At the r2SCAN+rVV10 level, orthorhombic LaAg2Sb2 (space group Cmcm) shows a computed energy gap of 0.00 eV.